1. Ti2MoNi9 [P4/mmm]: r²SCAN electrons per atom (filled shells, Ti 3d) 2.9, band centre from the Fermi level (filled shells, Ti 3d) -3.26 eV, electrons per atom (filled shells, Mo 4d) 5.4, band centre from the Fermi level (filled shells, Mo 4d) -3.47 eV, electrons per atom (filled shells, Ni 3d) 8.8, band centre from the Fermi level (filled shells, Ni 3d) -2.65 eV
2. BaCaPd4In2 [P-6m2]: r²SCAN electrons per atom (filled shells, Ba 5p) 6.0, band centre from the Fermi level (filled shells, Ba 5p) -13.82 eV, electrons per atom (filled shells, Pd 4d) 9.5, band centre from the Fermi level (filled shells, Pd 4d) -2.87 eV, electrons per atom (filled shells, In 5s) 1.4, band centre from the Fermi level (filled shells, In 5s) -5.83 eV
3. orthorhombic VO(SO4)·5H2O: r2SCAN+U+rVV10 electrons per atom (filled shells, O 2p) 4.9, band centre from the valence band top (filled shells, O 2p) -4.18 eV
4. TlSn2Cl6 [C2/m]: r2SCAN+rVV10 electrons per atom (filled shells, Cl 3p) 5.4, band centre from the Fermi level (filled shells, Cl 3p) -3.18 eV
5. Y3PtGa3Si2 [P-62m]: r²SCAN electrons per atom (filled shells, Ga 4p) 2.2, band centre from the Fermi level (filled shells, Ga 4p) -3.96 eV, electrons per atom (filled shells, Si 3p) 2.9, band centre from the Fermi level (filled shells, Si 3p) -3.23 eV
6. CuSeF [P2/m]: r²SCAN electrons per atom (filled shells, Cu 3d) 9.5, band centre from the Fermi level (filled shells, Cu 3d) -2.01 eV, electrons per atom (filled shells, Se 4p) 4.1, band centre from the Fermi level (filled shells, Se 4p) -3.82 eV, electrons per atom (filled shells, F 2p) 5.7, band centre from the Fermi level (filled shells, F 2p) -5.04 eV
7. BaCa3Pt [P-1]: r2SCAN+rVV10 electrons per atom (filled shells, Ba 5p) 6.0, band centre from the Fermi level (filled shells, Ba 5p) -14.31 eV, electrons per atom (filled shells, Pt 5d) 9.5, band centre from the Fermi level (filled shells, Pt 5d) -3.27 eV
8. La2PdO5 [I4/m]: r²SCAN electrons per atom (filled shells, O 2p) 4.7, band centre from the Fermi level (filled shells, O 2p) -2.16 eV
9. Cs2BeCl4 [Pnma]: r2SCAN+rVV10 electrons per atom (filled shells, Cs 5p) 6.0, band centre from the valence band top (filled shells, Cs 5p) -5.78 eV, electrons per atom (filled shells, Cl 3p) 5.6, band centre from the valence band top (filled shells, Cl 3p) -1.00 eV
10. Ca2ZnSbP [P21/m]: r2SCAN+rVV10 electrons per atom (filled shells, P 3p) 4.9, band centre from the valence band top (filled shells, P 3p) -2.16 eV
11. HfZrPd4Zn2 [P4/mmm]: r²SCAN electrons per atom (filled shells, Zn 3d) 10, band centre from the Fermi level (filled shells, Zn 3d) -7.30 eV
12. K2BrClF8 [Immm]: r²SCAN electrons per atom (filled shells, F 2p) 5.5, band centre from the valence band top (filled shells, F 2p) -3.11 eV
13. HfTiSb [Pnma]: r²SCAN electrons per atom (filled shells, Sb 5p) 3.7, band centre from the Fermi level (filled shells, Sb 5p) -4.08 eV
14. BiAsS3 [Pnma]: r2SCAN+rVV10 electrons per atom (filled shells, Bi 6s) 2.0, band centre from the valence band top (filled shells, Bi 6s) -10.64 eV, electrons per atom (filled shells, Bi 6p) 2.1, electrons per atom (filled shells, As 4s) 1.8, band centre from the valence band top (filled shells, As 4s) -10.76 eV, electrons per atom (filled shells, As 4p) 2.7
15. Eu5SiO4Cl6 [C2/c]: r²SCAN electrons per atom (filled shells, O 2p) 5.0, band centre from the valence band top (filled shells, O 2p) -5.88 eV, electrons per atom (filled shells, Cl 3p) 5.4, band centre from the valence band top (filled shells, Cl 3p) -5.88 eV
16. C15H13NO5 [P1]: r2SCAN+rVV10 electrons per atom (filled shells, C 2p) 2.7, band centre from the valence band top (filled shells, C 2p) -4.53 eV, electrons per atom (filled shells, H 1s) 0.7, band centre from the valence band top (filled shells, H 1s) -5.21 eV, electrons per atom (filled shells, O 2p) 4.5, band centre from the valence band top (filled shells, O 2p) -3.74 eV
17. MgAl2O4 [Cm]: r²SCAN electrons per atom (filled shells, Al 3p) 0.7, band centre from the valence band top (filled shells, Al 3p) -3.75 eV, electrons per atom (filled shells, O 2p) 5.3, band centre from the valence band top (filled shells, O 2p) -2.53 eV
18. LaNi3P2 [C2/m]: r²SCAN electrons per atom (filled shells, La 5d) 2.3, band centre from the Fermi level (filled shells, La 5d) -3.08 eV, electrons per atom (filled shells, La 4f) 0.2, band centre from the Fermi level (filled shells, La 4f) -2.10 eV, electrons per atom (filled shells, Ni 3d) 8.9, band centre from the Fermi level (filled shells, Ni 3d) -2.23 eV
19. Gd(OH)2Br [P21/m]: r2SCAN+rVV10 electrons per atom (filled shells, H 1s) 0.3, band centre from the valence band top (filled shells, H 1s) -6.07 eV, electrons per atom (filled shells, Br 4p) 5.5, band centre from the valence band top (filled shells, Br 4p) -1.54 eV
20. La3Cu2In [P4/mmm]: r²SCAN electrons per atom (filled shells, In 5s) 1.2, band centre from the Fermi level (filled shells, In 5s) -5.29 eV, electrons per atom (filled shells, In 5p) 1.9, band centre from the Fermi level (filled shells, In 5p) -1.47 eV
21. PuCoSn [P-62m]: r²SCAN electrons per atom (filled shells, Sn 5s) 1.2, band centre from the Fermi level (filled shells, Sn 5s) -7.59 eV, electrons per atom (filled shells, Sn 5p) 2.6, band centre from the Fermi level (filled shells, Sn 5p) -2.71 eV
22. CsLiTl2Se2 [Pmc21]: r2SCAN+rVV10 electrons per atom (filled shells, Cs 5p) 6.0, band centre from the valence band top (filled shells, Cs 5p) -8.34 eV, electrons per atom (filled shells, Tl 6s) 1.7, band centre from the valence band top (filled shells, Tl 6s) -4.56 eV, electrons per atom (filled shells, Tl 6p) 1.2, electrons per atom (filled shells, Se 4p) 4.9
23. C24H22Br6N4O2Pt [P-1]: r2SCAN+rVV10 electrons per atom (filled shells, N 2p) 3.5, band centre from the valence band top (filled shells, N 2p) -5.35 eV, electrons per atom (filled shells, H 1s) 0.6, band centre from the valence band top (filled shells, H 1s) -6.07 eV, electrons per atom (filled shells, Pt 5d) 8.2, band centre from the valence band top (filled shells, Pt 5d) -3.04 eV
24. Hf4Nb2Al3C3 [C2/c]: r²SCAN electrons per atom (filled shells, Hf 5d) 3.0, band centre from the Fermi level (filled shells, Hf 5d) -2.78 eV, electrons per atom (filled shells, Nb 4d) 4.1, band centre from the Fermi level (filled shells, Nb 4d) -2.84 eV, electrons per atom (filled shells, Al 3p) 2.2, band centre from the Fermi level (filled shells, Al 3p) -2.53 eV